Ga6NP5 (space group C222) by GLLB-SC (remark: doubtful) → electron effective mass m* 0.14 m_0
ordered Hf0.5Zr0.5O2 (space group Pmmn) by r²SCAN → electron effective mass m* 1.00 m_0